DFT results

According to r2SCAN+rVV10, the (10-10) surface of 4H-PbI2 in P63mc has a surface energy γ of 0.26 J m-2. According to the learned potential PET-MAD, at its own relaxed structure and not DFT's, SrCu3Al2 in P6/mmm has an equilibrium volume predicted by a machine-learned interatomic potential of 16.99 Å³/atom, an E_f (MLIP energies, MLIP-relaxed geometries) of -0.228 eV atom⁻¹ and a machine-learned force field energy above the hull of competing phases at MLFF-optimised geometries of 64 meV/atom. At the r2SCAN+rVV10 level, the K3Cu3As2(0001) surface in R-3m shows an IP from the functional used for the slab of 2.24 eV and an E_vac − E_CBM with the slab's XC functional of 0.89 eV. According to PBEsol, CaPtAl4Si2 in P-3m1 has a heat of formation of -0.52 eV atom⁻¹. At the PBEsol level, ZrO2: monoclinic ZrO2 with 1 C and 1 Y added, and 1 Zr removed, in charge state −1, structure b6181c shows an energy relative to the initial configuration of -0.35 eV. According to HSE06, LiSbTeO6 in R3 has a theoretical smallest valence-to-conduction band separation at the same k-point of 3.33 eV. According to PBE, the ZrZn2Al(111) surface in Fm-3m has a surface energy γ of 0.50 J m-2. At the r2SCAN level, magnesium stannide in P-62m shows a density ρ of 3.91 g/cm³, a formation energy with respect to competing phases of 79 meV/atom, a cohesive energy (E_coh) of 2.41 eV atom⁻¹ and a density of states at the Fermi energy of 0.25 per eV per atom. Experiment gives Mg2Sn (cubic, Fm-3m) a density of 3.6 g/cm³ (298 K).